Compound & Case & Method & Result \\
\hline
gaseous PbCl & name: lead monochloride & ωB97X-D3(BJ) & Pb–Cl distance 2.448 Å \\
gaseous PbCl3⁻ & singlet, anion of: lead trichloride & ωB97X-D3(BJ) & centre-to-ligand Pb–Cl distance 2.548 Å; Cl-Pb-Cl bond angle (min.) 98 °; maximum bond angle θ(Cl-Pb-Cl) 99 ° \\